Calculated properties

According to DFT-PBEsol, purple plague (AuAl₂) in Fm3̄m (remark: not checked against measurements) has a Fermi surface area summed over both spins of 30.3 Å⁻², a mean Fermi velocity of 12.0 ×10⁵ m/s and a density of states at the Fermi level of 0.303 states/(eV atom).

At the DFT-PBEsol level, a single Mo adatom on Cu(100) with Co in a quarter of its top layer (remark: functionals disagree on its spin; the added element's arrangement is assumed) shows a distance to the nearest Cu atom (at the easiest hop's saddle) of 2.38 Å, a height above the clean surface's outermost atom (at the easiest hop's saddle) of 1.82 Å, a Bader charge (at the easiest hop's saddle) of 0.37 e and a magnitude of its Hirshfeld spin moment (at the easiest hop's saddle) of 3.65 μB.

At the PBEsol on r2SCAN+rVV10 geometries level, Sn-substituted perovskite CaTiO₃ (3 Sn on Ti sites per 8 formula units) (SG P1, 1 SQS cell, unstressed, pc axes a ≤ b ≤ c) (remark: not checked against measurements) shows a mean Born effective charge of Ca along a of 2.40 e, a mean Born effective charge of Ca along b of 2.45 e, a mean Born effective charge of Ca along c of 2.47 e, a mean Born effective charge of Sn along a of 4.42 e, a mean Born effective charge of Sn along b of 4.47 e and a mean Born effective charge of Sn along c of 5.07 e.

At the transition-state theory on ωB97M-V//r2SCAN+rVV10 level, the reaction Ru(EtCp)* + H2 → RuH(EtCp)* + H* (with that H on an atom that held the fragment) on amorphous Ta₂O₅ at a coverage of 4.7 OH/nm² after conversion of one O-H* site to O-Ru(EtCp)* by Ru(EtCp)₂ with release of EtCpH (cell footprint 1.27 nm², gas pressure set to 10 Pa) (remark: not checked against measurements; one patch of a glass that a learned potential made; the adsorbed molecule has a nearly broken bond; the slab has a lower form) shows a Arrhenius activation energy of the reaction from the adsorbed state (250 °C) of 1.38 eV, a log10 of the rate constant of the reaction from the adsorbed state in s⁻¹ (250 °C) of -0.4 and a log10 of the forward rate per site in s⁻¹, ignoring the reverse reaction (250 °C) of -6.3.

According to PBEsol ΔSCF on r2SCAN+rVV10 geometries, a surface Ga atom (bonded to 5 O; 2.1 Å below the adsorbate-free surface's top heavy atom) beside intact adsorbed InCl3 on amorphous InGaZnO₄ with 6.9 OH groups/nm² (surface coverage 0.86 nm⁻²) (remark: its lab check passed, but had no case like this; one small patch, and a learned potential made the glass; the surface is metastable, as it has a lower form; partly dissociated, with a bond stretched by over 18%; its calibration, in a metal, may not carry over; a bond of the surface opens) has a core-level Ga 2p3/2 binding energy (from the vacuum level of the adsorbate-free surface, calibrated to one measured line) of 1121.63 eV.

According to DFT-r2SCAN, Mn-doped monoclinic Hf₀.₅Zr₀.₅O₂ (P21/c) with Mn on 6.25% of cation sites and charge-compensating vacancies on 3.12% of O sites (stress-free, Hf₁₅Zr₁₅Mn₂O₆₂ SQS supercell, one configuration) (remark: not checked against measurements) has a mean optical permittivity of 4.65.

At the DFT-HSE06 level, Hf₂Cd in I4/mmm (r²SCAN geometry) shows a mean Fermi velocity of 5.25 ×10⁵ m/s.

At the LDA on r2SCAN+rVV10 geometries level, a shorted capacitor of polar (Pca21) HfO2 (001) between B-ended TiB2(0001) electrodes (8 cation planes thick, AlB2-type TiB2 strained to fit the film, abrupt single-domain model, polarization counted from cubic fluorite) (remark: not checked against measurements) shows an out-of-plane electric field in the film (negative if it opposes the polarization) of 2.6 MV/cm.

According to r2SCAN+rVV10, a shorted MIM capacitor with a wurtzite AlN(0001) dielectric and Pd(110) electrodes (8 cation planes thick, fcc Pd strained to fit the film, abrupt single-domain model, at the interface that the polarization points toward) (remark: not checked against measurements) has an areal density of contacts from the film's Al to the electrode's Pd of 24.0 per nm², a shortest length of contacts from the film's Al to the electrode's Pd of 2.49 Å and a mean length of contacts from the film's Al to the electrode's Pd of 2.63 Å.

At the r2SCAN+rVV10 level, the reaction O-H* + SiMe3(NMe2) → O-SiMe2(NMe2)* + CH4 (first ligand exchange) on alpha-cristobalite SiO₂ (101) surface, single silanol coverage 4.9 /nm² (lateral cell area of 1.63 nm²) shows a Bader charge of the reacting O atom at the transition state of -1.57 e, a Bader charge of the reacting H atom at the transition state of 0.20 e, a Bader charge of the reacting Si atom at the transition state of 2.93 e and a Bader charge of the reacting C atom at the transition state of -0.38 e.

At the LAK on r2SCAN geometries level, an O atom (bonded to 1 In and 3 Zn at 1.91 to 2.19 Å) in amorphous In-Ga-Zn oxide (In:Ga:Zn = 5:1:6) (defect-free, quenched sample 1) (remark: such values missed their lab check; a learned potential made the glass) shows a quadrupole coupling C_Q of ¹⁷O of 1.30 MHz.

According to LAK on r2SCAN geometries, an O atom (bonded to 2 Ga and 1 Zn; 3.60 Å from the defect) at interstitial H (charge +1; as a hydroxyl; nearest metals Ga at 2.4 Å, Ga at 2.5 Å, Zn at 2.8 Å, Zn at 2.9 Å and Zn at 3.3 Å) in a-GaZnO (Ga:Zn = 2:1) (remark: such values missed their lab check; a learned potential made the glass; includes a lasting rearrangement of the glass) has a quadrupole coupling C_Q of ¹⁷O of 3.75 MHz.

According to r2SCAN+rVV10, the reaction HfCl4 → HfCl3* + Cl* at a full inhibitor layer of diethyl sulfide (bound by Et2S → C2H5S* + C2H5*; 2.7 per nm²) on clean W(110) (slab cell with a surface area of 1.48 nm²) (remark: not checked against measurements) has a reaction energy (from the separated reactants to the adsorbed products) of -1.04 eV.

According to PBEsol on HSE06 geometries, a Si dangling bond (backed by two Ge and one Si) (charge -1; 0.3 Å into the Si0.75Ge0.25 from the Si0.75Ge0.25/SiO2 interface at the channel's lower face; nearest its centre are Si at 0.0 Å, Ge at 2.4 Å and Si at 2.4 Å) in a stack of HfO2/SiO2 on Si0.75Ge0.25(001) strained to Si (remark: atoms' shifts narrowly missed their lab check; one small model of the interface; the alloy is an ordered stand-in) has an initial-state O 1s binding-energy shift caused by the defect (one atom 3.5 Å from the defect's centre) of -0.26 eV, an initial-state Si 2p binding-energy shift caused by the defect (mean over 3 atoms 3.8 Å from the defect's centre) of -0.31 eV, an initial-state O 1s binding-energy shift caused by the defect (one atom 3.8 Å from the defect's centre) of -0.23 eV and an initial-state Si 2p binding-energy shift caused by the defect (mean over 3 atoms 3.9 Å from the defect's centre) of -0.29 eV.

According to DFT-r2SCAN, an O atom (bonded to 3 Ga; 3.74 Å from the defect) at an O vacancy holding two H (charge 0; as two H on metals; the missing O was bonded to 2 In, 1 Ga and 1 Zn; nearest metals In at 1.8 Å, Ga at 2.1 Å, Zn at 2.4 Å, In at 2.4 Å and In at 3.4 Å) in amorphous oxide with a metal composition of In:Ga:Zn = 2:3:1 (remark: such values missed their lab check; a learned potential made the glass) has a quadrupole coupling C_Q of ¹⁷O of 5.40 MHz and a field-gradient asymmetry η of 0.10.

According to r2SCAN+rVV10, tetragonal (P42/nmc) ZrO2 with Ce on 6.25% of the cation sites (clamped to the polar phase's (111) plane at +3% biaxial strain, in its own lowest orientation, one quasi-random Zr30Ce2O64 cell) (remark: this method missed its lab check; the tetragonal cell is distorted, and is tetragonal only on average) has a mean static permittivity (at fixed strain) of 31.4, a static permittivity normal to the film (at fixed strain, with its fourfold axis at about 55° to the film's normal) of 26.7, a lowest principal static permittivity (at fixed strain) of 20.9, a middle principal static permittivity (at fixed strain) of 31.3 and a highest principal static permittivity (at fixed strain) of 42.0.

At the optB86b-vdW level, 1L HfSe₂ on 1L ZrSe₂ with parallel alignment and AbC-AbC stacking order (stacking listed bottom to top, anions in uppercase, layers strained to a common in-plane lattice constant) (remark: not checked against measurements) shows an electrostatic potential step (vacuum above minus below) of 52.5 mV, an interlayer shear mode of rigid layers of 16.9 cm-1 and an interlayer breathing mode of rigid layers of 31.0 cm-1.

According to harmonic transition-state theory on RPBE//rev-vdW-DF2, the dissociation step *Al(CH₃)Br → *AlBr + *CH₃ on the (111) facet of Al₃Sc terminated by both Al and Sc has a log10 of the forward rate constant in s⁻¹ (200 °C) of -0.6, a log10 of the forward rate constant in s⁻¹ (300 °C) of 1.6, a log10 of the forward rate constant in s⁻¹ (400 °C) of 3.1 and a log10 of the backward rate constant in s⁻¹ (300 °C, per site at unit coverages) of 5.4.

At the harmonic transition-state theory on optB88-vdW//rev-vdW-DF2 level, Ni(CH₂CHCH)(a) → Ni(a) + CH₂CHCH(a) on the (111) face of NiSi exposing both Ni and Si (remark: the same calculation in rev-vdW-DF2 missed its lab check on barriers; the saddle has no imaginary mode on a rigid slab) shows a log10 of the forward rate constant in s⁻¹ (200 °C) of 4.9, a log10 of the forward rate constant in s⁻¹ (300 °C) of 6.3, a log10 of the forward rate constant in s⁻¹ (400 °C) of 7.3 and a log10 of the backward rate constant in s⁻¹ (300 °C, per site at unit coverages) of 6.0.

According to rev-vdW-DF2 on r2SCAN+rVV10 geometries, one Ag atom on free-standing monolayer 1T-ZrS2 with two S vacancies, one in each face and as close as they can be (remark: not checked against measurements; the empty opening is metastable) has a barrier to pass through the sheet from where it lands of 1.30 eV.

According to PBEsol + Boltzmann transport, ZrAu₃ in Pmmn (axes labelled so that a is shorter than b) (remark: the same calculation in r2SCAN missed its lab check) has a phonon-limited resistivity at 373 K (along a) of 36.1 μΩ cm, a phonon-limited resistivity at 373 K (along b) of 21.8 μΩ cm, a phonon-limited resistivity at 373 K (along c) of 51.0 μΩ cm and a phonon-limited resistivity at 373 K (averaged over directions) of 32.2 μΩ cm.

According to harmonic transition-state theory on rev-vdW-DF2, CH₃NCHC(CH₂)O* dissociation to CH₃NCC(CH₂)O* + H* on Ni-terminated δ-Ni₂Si(100) (cell axes ordered b < a < c) (remark: this method missed its lab check on barriers) has a log10 of the forward rate constant in s⁻¹ (200 °C) of 4.7, a log10 of the forward rate constant in s⁻¹ (300 °C) of 6.3, a log10 of the forward rate constant in s⁻¹ (400 °C) of 7.4 and a log10 of the backward rate constant in s⁻¹ (300 °C, per site at unit coverages) of 10.5.

According to transition-state theory on r2SCAN+rVV10, the reaction Mg (adatom) + Al (top layer) → Mg (top layer) + Al (adatom) (an adatom's exchange into the top layer) on clean AlN (101̄0) (lateral cell area of 1.23 nm²) (remark: not checked against measurements) has a log10 of the rate constant of crossing the barrier in s⁻¹ (from an intermediate, 1100 °C) of 7.1, a log10 of the rate constant of crossing the barrier in s⁻¹ (from an intermediate, 1350 °C) of 8.0 and a log10 of the rate constant of crossing the barrier in s⁻¹ (from an intermediate, 1600 °C) of 8.7.

At the r2SCAN ΔSCF level, the complex formed by the C vacancy and B substituting for Si (VC–BSi) in 4H-SiC (4H polytype, charge -1, on the C site with 4 Si at 1.88 to 1.90 Å and the Si site with 4 C at 1.88 to 1.89 Å, atom: C with 1 B at 1.63 Å and 3 Si at 1.90 to 1.92 Å, 1.6 Å from the defect) (remark: such values missed their lab check) shows a core-level C 1s binding-energy shift (relative to the same site in the perfect crystal) of -0.17 eV, a core-level C 1s binding-energy shift (relative to the mean over C's sites in the perfect crystal) of -0.20 eV, an initial-state part of the C 1s shift (relative to the same site in the perfect crystal) of -0.14 eV and a final-state (screening) part of the C 1s shift (relative to the same site in the perfect crystal) of -0.03 eV.